- tetragonal W3Ag2Ni [P4/mmm], constrained to the W3Ir2Ni lattice: r2SCAN+rVV10 calculated energy gap 0.00 eV
- trigonal Fe3Co4Si2 [P-3m1]: HISS calculated energy gap 0.00 eV